Simulation summary

DFT (r2SCAN) predicts that CErN2O2Tm (P3m1, trigonal) has a mean electron effective mass of 0.69 electron masses.

r2SCAN shifted to the HSE06 gap predicts that ordered BeSnAs1.5P0.5 (C2, monoclinic) has a refractive index at long wavelengths of 3.26, an electronic permittivity of 10.6, a refractive index at 589 nm of 3.89, a birefringence at long wavelengths of 0.158, a birefringence at 589 nm of 0.260 and an onset of direct absorption at 1 per μm of 1.94 eV.